{"formula": "Al4AsSb3", "sg": "P3m1", "xc": "PBEsol", "remark": "doubtful: it includes the strain energy of another functional's geometry", "formation energy [eV per atom]": -0.16}
{"formula": "Zr2Ag", "sg": "Cmmm, orthorhombic", "xc": "PBE", "formation energy [eV per atom]": 0.05}
{"formula": "PbZnO2", "sg": "P4mm, tetragonal", "xc": "LDA", "remark": "doubtful: it includes the strain energy of another functional's geometry", "formation energy [eV per atom]": -1.25}
{"formula": "ZrSnSi2O8", "sg": "I-4m2, tetragonal", "xc": "SevenNet-l3i5 (machine-learned potential)", "formation energy [eV per atom]": -2.57}
{"formula": "MgSiN2", "sg": "P-6m2, hexagonal", "xc": "LDA", "formation energy [eV per atom]": 0.05}
{"formula": "Ba2ScNbO6", "sg": "P4/mmm", "xc": "vdW-DF-cx", "remark": "doubtful: it includes the strain energy of another functional's geometry", "formation energy [eV per atom]": -3.43}
{"formula": "InLiO2", "sg": "P63/mmc, hexagonal", "xc": "r²SCAN", "formation energy [eV per atom]": -1.86}
{"formula": "ZnMgSe2", "sg": "P3m1, trigonal", "xc": "SevenNet-l3i5+D3(BJ) (machine-learned potential)", "formation energy [eV per atom]": -0.93}
{"formula": "PdCo2RuSi8", "sg": "R3m, rhombohedral", "xc": "PET-OMat-S (machine-learned potential)", "formation energy [eV per atom]": -0.35}
{"formula": "Ge3Si3N8", "sg": "P-6, hexagonal", "xc": "PBE", "remark": "doubtful: it includes the strain energy of another functional's geometry", "formation energy [eV per atom]": -0.56}
{"formula": "YLa3C", "sg": "Pm-3m, cubic", "xc": "PBEsol", "formation energy [eV per atom]": 0.09}
{"formula": "Re3MoO12", "sg": "Im-3m", "xc": "r²SCAN", "remark": "doubtful: it includes the strain energy of another functional's geometry", "formation energy [eV per atom]": -1.76}
{"formula": "MgGe2SnTe5", "sg": "P3m1, trigonal", "xc": "LDA", "remark": "doubtful: it includes the strain energy of another functional's geometry", "formation energy [eV per atom]": -0.20}
{"formula": "CuInIr4O8", "sg": "F-43m", "xc": "LDA", "remark": "doubtful: it includes the strain energy of another functional's geometry", "formation energy [eV per atom]": -0.85}
{"formula": "MoAs", "sg": "P63/mmc, hexagonal", "xc": "PBEsol", "remark": "doubtful: it includes the strain energy of another functional's geometry", "formation energy [eV per atom]": -0.24}
{"formula": "Al2Mg2Ba", "sg": "Cm, monoclinic", "xc": "PBEsol", "remark": "doubtful: it includes the strain energy of another functional's geometry", "formation energy [eV per atom]": -0.09}
{"formula": "MgSnO2", "sg": "P4mm", "xc": "PBE+D3(BJ)", "formation energy [eV per atom]": -1.78}
{"formula": "NbTaN2", "sg": "Pmm2, orthorhombic", "case": "Pmm2 order with 33% unlike pairs", "xc": "PET-MAD-S 1.6 (machine-learned potential)", "formation energy [eV per atom]": -1.36}
{"formula": "MoWO6", "sg": "P4/nmm, tetragonal", "case": "P4/nmm order with 33% unlike pairs", "xc": "r²SCAN", "formation energy [eV per atom]": -2.18}
{"formula": "Ir2Hg2O7", "sg": "Fd-3m", "xc": "PBEsol", "remark": "doubtful: it includes the strain energy of another functional's geometry", "formation energy [eV per atom]": -0.68}
{"formula": "AlB5N6", "sg": "P31m, trigonal", "xc": "WC", "remark": "doubtful: it includes the strain energy of another functional's geometry", "formation energy [eV per atom]": -1.46}
{"formula": "La4Mn3FeSi4", "sg": "Pmm2", "xc": "PBE", "remark": "doubtful: it includes the strain energy of another functional's geometry", "formation energy [eV per atom]": -0.50}
{"formula": "AlGaYN3", "sg": "P1, triclinic", "xc": "PBEsol", "formation energy [eV per atom]": -1.23}
{"formula": "Pd2Pt2GeSi3", "sg": "Pm", "xc": "PET-OMat-S (machine-learned potential)", "formation energy [eV per atom]": -0.57}
{"formula": "CrNb3C2N2", "sg": "P-6m2", "xc": "PBE", "remark": "not the ground state", "formation energy [eV per atom]": -0.53}
{"formula": "NiPtV", "sg": "Imm2, orthorhombic", "xc": "PBEsol", "formation energy [eV per atom]": -0.46}
{"formula": "BiCuF4", "sg": "R-3m, rhombohedral", "xc": "r²SCAN", "formation energy [eV per atom]": -1.96}
{"formula": "ScInN2", "sg": "R-3m", "xc": "LDA", "remark": "doubtful: it includes the strain energy of another functional's geometry", "formation energy [eV per atom]": -1.14}
{"formula": "Nb2Fe2Hg2O9", "sg": "P-3c1, trigonal", "xc": "PBE+U", "formation energy [eV per atom]": -1.96}
{"formula": "TiZrPb2O6", "sg": "P4/mmm, tetragonal", "xc": "PBE", "formation energy [eV per atom]": -2.33}
{"formula": "NbTa2P3", "sg": "Ima2, orthorhombic", "xc": "WC", "formation energy [eV per atom]": -0.44}
{"formula": "BiCo2Ti", "sg": "Fm-3m, cubic", "xc": "PET-OMat-S (machine-learned potential)", "formation energy [eV per atom]": 0.07}